Simulation summary

Q: What does r2SCAN+SOC give for the point defect Cd_Ag (next to 8 Ca) in Ag5IrCa6 in C2/m (1 in 15) (remark: doubtful: it includes the strain energy of another functional's geometry)?
A: The substitution energy is 0.05 eV.

Q: What does r²SCAN give for the point defect Ru_Co in GaCoV2 in P4/mmm (1 in 8)?
A: The substitution energy is -1.98 eV.

Q: What does r²SCAN give for the point defect As_Al (13-fold site) in Al16Ir7Ti6 in Fm-3m (1 in 16)?
A: The substitution energy is 1.46 eV.

Task: estimate the rVV10 result for P substituting for S (next to 1 Nb and 2 Ta) in TaNb2WS8 in Pmm2 (1 in 16).
Answer: substitution energy 2.10 eV

Task: estimate the HSE06 result for O substituting for N in Sc4SnBiN2 in P-6m2 (1 in 8).
Answer: substitution energy -1.60 eV

Task: estimate the PBEsol result for the point defect Se_P in Bi2Ba5P in P-1 (1 in 4).
Answer: substitution energy -1.45 eV

Q: What does PBEsol give for the point defect B_N in ordered Hf1.5Zr1.5C2N in P-3m1 (1 in 6)?
A: The substitution energy is 2.95 eV.

Task: estimate the MACE-MPA-0 (machine-learned potential) result for Ir substituting for Al in Al in Immm (1 in 48).
Answer: substitution energy -1.66 eV

Q: What does HSE06 give for the point defect W_Cu in stannite copper zinc germanium sulfide in I-42m (1 in 8) (remark: doubtful: it includes the strain energy of another functional's geometry)?
A: The substitution energy is 4.36 eV.

Task: estimate the PET-OMat-S (machine-learned potential) result for Nb substituting for Zr in MgZrAuAg in F-43m (1 in 8).
Answer: substitution energy 1.42 eV

Q: What does PET-OMAD-S (machine-learned potential) give for the point defect Au_Cu in CuZr2S4 in I4_1/amd (1 in 4)?
A: The substitution energy is 1.00 eV.

Q: What does PBEsol give for the point defect Mo_Hf in hexagonal hafnium diboride (1 in 8)?
A: The substitution energy is 2.26 eV.